Calculated properties

| Formula | Symmetry | Case | Method | Ionization energy [eV] |
|---|---|---|---|---|
| MnPt3O8 | - | sheet | hybrid DFT (HSE06) | 8.34 |
| InGa₃Al₂N₆ | C2 | (100)-oriented surface, thickness t = 14.4 Å | DFT-PBEsol | 5.79 |
| HgIn₂PbCl₄ | C2/m | (010)-oriented surface, thickness t = 10.8 Å | DFT (r2SCAN) | 5.05 |
| HfSnSSe₃ | Pm | free-standing 2D crystal, 2 monolayers | r²SCAN+rVV10 | 6.24 |
| Cs₂K₂CdP₂ | R3̄m | (112̄0)-oriented surface, thickness t = 5.8 Å | DFT (r2SCAN) | 2.00 |
| CaZnAs | C2/m | (010) surface, 8.4 Å film | DFT-PBEsol | 3.36 |
| CuP₂BiSe₆ | R3̄ | free-standing 2D crystal, 2 monolayers | DFT (LDA) | 5.67 |
| Pb₄CdS₅ | I4/m | (001)-oriented surface, thickness t = 11.7 Å | hybrid DFT (HSE06) | 4.88 |
| KSrRhH6 | F-43m | (110) surface, 10.8 Å film | DFT (r2SCAN) | 5.14 |
| BaZn₂Bi₂ | P3̄m1 | (101̄1)-oriented surface, thickness t = 3.6 Å | optPBE-vdW | 4.01 |
| Rb₂CaBr₄ | C2/m | (100)-oriented surface, thickness t = 12.2 Å | DFT (LDA) | 6.09 |
| Al₂PAs | Pca2₁ | (100)-oriented surface, thickness t = 6.8 Å | hybrid DFT (HSE06) | 6.16 |